First-principles data

According to PBEsol, trigonal indium gallium aluminum phosphide (InGaAlP3) (P3m1) has a polycrystalline transverse sound velocity of 3.289 km s⁻¹ and a Debye temperature from elastic wave velocities of 389.6 K.
According to N12, trigonal Co5Pd intermetallic (P-3m1) has a total magnetic moment per atom of 1.38 μB per atom.
At the MS0 level, monoclinic iron niobium sulfide (FeNb2S6) (Cm) (remark: doubtful) shows an electron effective mass of 0.51 m0.
At the HSE06 level, tetragonal IrRh6In intermetallic (P4/mmm) (+1.5% uniaxial deformation along [001]) shows a N(E) within ~0.2 eV of E_F of 0.582 states/eV per atom.